| Compound | System | Functional | Remark | Result |
|---|---|---|---|---|
| low-cristobalite SiO$_{2}$(101) with 4.9 single silanol groups per square nanometre | reaction O-Hf(NEt2)3* + H2O → O-Hf(NEt2)2(OH)* + HNEt2 (co-reactant's ligand exchange; following O-H* + Hf(NEt2)4 → O-Hf(NEt2)3* + HNEt2; the grafted Hf is bonded to one O and one OH of the surface), slab model with a 1.63 nm² lateral cell | r2SCAN+rVV10 | this method missed its lab check on barriers; a barrierless path may exist; a lower path may exist | E$_{a}$ from the adsorbed state 0.59 eV; ΔE‡ measured from the infinitely separated reactants -0.25 eV; backward barrier from the adsorbed products 0.64 eV; max(E$_{j}$ − E$_{i}$) over all states i and later states j of the reaction path, including the desorbed state 0.73 eV |
| amorphous Al2O3 with 7.2 OH per nm² | reaction Hf(OiPr)4 → Hf(OiPr)3* + OiPr* (Hf(OiPr)4 = tetraisopropoxohafnium), 2.22 nm² cell | HSE06-D3(BJ)//r2SCAN+rVV10 | r2SCAN+rVV10 missed its lab check on barriers; a higher saddle may lie on the way; an unconfirmed saddle; includes a surface proton's move; one patch of a glass that a learned potential made; other bonds change too; the saddle may be that of another motion; the slab has a lower form | activation barrier relative to the adsorbed state 0.13 eV |
| (111) surface of silicon with every outermost atom terminated by a single hydrogen atom | etch step (*Si)3Si• + HCl(g) → (*Si)3SiCl + H(g) (the dangling bond taking Cl from HCl), simulation box with 1.15 nm² in-plane area | HSE06-D3(BJ)//r2SCAN+rVV10 | this method missed its lab check on barriers; semilocal DFT tends to lower or remove radicals' barriers | E$_{a}$ (from the adsorbed state) 0.85 eV; transition-state energy minus the sum of the isolated reactant energies 0.61 eV; backward barrier from the surface-bound products 0.36 eV |
| adsorbate-free Si(001)-2×1 with one C atom on the nearest crystallographically similar top site not bonded to the site | reaction GeH4(g) → GeH3* + H* (dissociative adsorption) at the two atoms of one dimer (bare Si and bare Si), slab model with a 2.36 nm² lateral cell | rev-vdW-DF2//r2SCAN+rVV10 | r2SCAN+rVV10 missed its lab check on barriers | E$_{a}$ from the adsorbed state 0.29 eV; ΔE‡ measured from the infinitely separated reactants -0.09 eV; E$_{a}$,rev 2.11 eV |
| BPSG (Si$_{28}$B$_{6}$P$_{4}$O$_{75}$ model, Si:B:P = 14:3:2) | reaction P-O + H2O → P-OH + H-O of one molecule with one P-O bond, via the lowest-energy TS located among the bonds studied | PBE0-D3(BJ) on r2SCAN+rVV10 geometries | barely checked against measurements; the glass is a bond-switching model; probably about 0.2 eV too low, to judge by coupled cluster on molecules; a higher saddle may lie on the way; the H passes by way of another atom; includes the molecule's move from another atom, where it may react more easily | activation barrier ΔE‡ referenced to the molecule's most stable precursor state at the bond 1.34 eV |
| Si0.5Ge0.5(100)-(2×1), with one H on each dimer atom | reaction Si-H* + AlMe2(OiPr) → Si-AlMe(OiPr)* + CH4 (ligand exchange on a hydrogen-ended surface), 1.22 nm² cell | rev-vdW-DF2//r2SCAN+rVV10 | not checked against measurements; one random arrangement of the alloy | E$_{a}$ from the adsorbed state 1.10 eV; ΔE‡ measured from the infinitely separated reactants 0.58 eV; backward barrier from the adsorbed products 1.56 eV; max(E$_{j}$ − E$_{i}$) over all states i and later states j of the reaction path, including the desorbed state 1.10 eV |
| hydrogenated a-SiCN containing 39 atom % H (Si$_{36}$N$_{22}$C$_{28}$H$_{54}$ supercell) | reaction Si-C + HF → Si-F + H-C of one molecule with one Si-C bond, via the lowest-energy TS located among the bonds studied | PBE0-D3(BJ) on r2SCAN+rVV10 geometries | barely checked against measurements; the glass is a bond-switching model; probably about 0.2 eV too low, to judge by coupled cluster on molecules | activation barrier ΔE‡ referenced to the molecule's most stable precursor state at the bond 0.64 eV |
| clean (100) surface of TiN | reaction [C2H6N]* + Ru(C6H6)(chd) → [C2H6N]Ru(C6H6)* + chd (Ru(C6H6)(chd) = (benzene)(1,3-cyclohexadiene)ruthenium) at a full inhibitor layer of bis(dimethylamino)dimethylsilane (bound by SiMe2(NMe2)2 → SiC4H12N* + C2H6N*; 1.1 per nm²), 1.78 nm² of surface per supercell | optB88-vdW//r2SCAN+rVV10 | not checked against measurements; from a constrained structure, not a true saddle; its electronic state is in doubt; the true top may be higher | activation barrier relative to the adsorbed state 2.60 eV |
| β-Si3N4(0001) with 6.0 NH2 and 6.0 NH per nm² | reaction N-GaEt2* + NH3 → N-GaEt(NH2)* + C2H6 (co-reactant's ligand exchange; following N-H* + GaEt3 → N-GaEt2* + C2H6; the grafted Ga is bonded to one N and one NH2 of the surface), 1.50 nm² cell | r2SCAN+rVV10 | this method missed its lab check on barriers | E$_{a}$ from the adsorbed state 1.54 eV; ΔE‡ measured from the infinitely separated reactants 1.10 eV; E$_{a}$,rev (from an intermediate) 2.42 eV |
| bare W(110) | reaction PC4H11O3* → PC4H10O2* + HO* at a full inhibitor layer of butylphosphonic acid (bound by BuPO3H2 → PC4H10O3* + ½ H2; 5.4 per nm²), 1.48 nm² cell | r2SCAN+rVV10 | this method missed its lab check on layers' densities and losses; an unconfirmed saddle; other bonds change too; the initial surface has a lower form | activation energy E$_{a}$ 0.59 eV |
| monolayer MoS2, with one top S in 16 missing | etch step CHF3(g) → CHF2 (on 1 S) + F (on 2 Mo) (CHF3 breaking its C-F bond), periodic surface cell, 1.40 nm² in area | HSE06-D3(BJ)//r2SCAN+rVV10 | not checked against measurements | E$_{a}$ from the adsorbed state 1.89 eV; relative energy of the transition state, with the separated reactants as zero 1.66 eV; reverse activation barrier relative to an intermediate 0.72 eV; overall barrier (largest rise from any state to a later one) 1.89 eV |
| SrO termination of the clean tetragonal SrTiO$_{3}$(001) surface | etch step *OH + *OH → *O + H2O(g) (H2O forming from OH and a neighbouring OH; once the site has reacted with 2 HF), periodic surface cell, 1.21 nm² in area | r2SCAN+rVV10 | not checked against measurements; the initial surface may have a lower form | activation energy barrier 0.90 eV; reverse activation barrier relative to an intermediate 0.17 eV |
| hydroxylated ZrO$_{2}$ (monoclinic) ($\bar{1}$11), 4.5 bridging OH/nm^2 | reaction O-H* + O-Hf(C5H5)(NMe2)2* → (O)2Hf(C5H5)(NMe2)* + HNMe2 (later ligand exchange; following O-H* + HfCp(NMe2)3 → O-Hf(C5H5)(NMe2)2* + HNMe2; the grafted Hf is bonded to two O of the surface), slab model with a 1.33 nm² lateral cell | rev-vdW-DF2//r2SCAN+rVV10 | r2SCAN+rVV10 missed its lab check on barriers | barrier height 0.38 eV; backward barrier from the adsorbed products 0.45 eV; max(E$_{j}$ − E$_{i}$) over all states i and later states j of the reaction path, including the desorbed state 0.38 eV |
| a-HfO$_{2}$ (6.7 OH/nm²) | reaction O-H* + Hf(MeCp)2Me(OMe) → O-Hf(MeCp)2Me* + MeOH (Hf(MeCp)2Me(OMe) = methoxo(methyl)bis(methylcyclopentadienyl)hafnium), 1.19 nm² of surface per supercell | HSE06-D3(BJ)//r2SCAN+rVV10 | r2SCAN+rVV10 missed its lab check on barriers; a lower path may exist; one patch of a glass that a learned potential made | activation barrier relative to the adsorbed state 1.01 eV; transition-state level, with the zero of energy at the separated reactants -0.85 eV |
| H-covered Ge(001)-2×1 | reaction C (second layer) + Ge (top layer) → C (top layer) + Ge (second layer) (direct exchange between the top two layers; the two bonded atoms swap places directly, with no adatom or vacancy to help), slab model with a 2.56 nm² lateral cell | r2SCAN+rVV10 | not checked against measurements; a structure isn't fully relaxed; the path was followed in a higher electronic state | barrier height 2.69 eV; E$_{a}$,rev 3.61 eV; overall energy barrier (largest rise from any state to a later one) 2.69 eV |
| hybrid organosilica glass (SiCOH) with CH$_{2}$ substituted for one in four bridging oxygens (simulation cell Si$_{32}$C$_{16}$O$_{48}$H$_{32}$) | reaction Si-O + HCl → Si-Cl + H-O of one molecule with one Si-O bond, via the lowest-energy TS located among the bonds studied | r2SCAN on r2SCAN+rVV10 geometries | barely checked against measurements; the glass is a bond-switching model; probably about 0.2 eV too low, to judge by coupled cluster on molecules; the attacked bond doesn't fully break | activation barrier ΔE‡ referenced to the molecule's most stable precursor state at the bond 1.37 eV |
| otherwise H-covered Ge(001)-2×1 under −1.5% in-plane strain | reaction Cl* + H* → HCl(g) (recombinative desorption) at the two atoms of one dimer (Ge-Cl and Ge-H), slab model with a 2.48 nm² lateral cell | rev-vdW-DF2//r2SCAN+rVV10 | r2SCAN+rVV10 missed its lab check on barriers | barrier height 1.48 eV; backward barrier from the adsorbed products 0.03 eV; max(E$_{j}$ − E$_{i}$) over all states i and later states j of the reaction path, including the desorbed state 1.70 eV |
| clean (0001) surface of Ru | reaction SiH2Cl* → SiH2* + Cl* (further dissociation; following SiH2Cl2 → SiH2Cl* + Cl*; the grafted Si is bonded to three Ru of the surface), slab model with a 1.01 nm² lateral cell | rev-vdW-DF2//r2SCAN+rVV10 | not checked against measurements; a ligand had already left the adsorbed group, unlike in the equation; the starting fragment isn't quite the equation's | barrier height 0.15 eV; E$_{a}$,rev 0.52 eV |
| amorphous TiO2 with 4.1 OH per nm² | reaction C3H9Si* + H2 → C3H10Si + H* at a full inhibitor layer of (dimethylamino)trimethylsilane (bound by SiMe3(NMe2) + H* → SiC3H9* + C2H7N; 3.4 per nm²), 1.46 nm² cell | optB88-vdW//r2SCAN+rVV10 | r2SCAN+rVV10 missed its lab check on layers' densities and losses; one patch of a glass that a learned potential made | activation barrier relative to the adsorbed state 2.18 eV; transition-state level, with the zero of energy at the separated reactants 2.04 eV; reaction energy to the adsorbed products, relative to the separated reactants 0.78 eV; reaction energy between isolated reactants and isolated products 1.29 eV; gaseous product desorption energy 0.51 eV |
| Ir(111) with a terrace O coverage of 1.0 nm⁻² | etch step *Ir + *O → IrO(g) (the Ir is an adatom, and takes O from the terrace), periodic surface cell, 1.02 nm² in area | r2SCAN+rVV10 | not checked against measurements; a higher saddle may lie on the way | activation energy barrier 0.66 eV; backward barrier from the adsorbed product state 0.71 eV |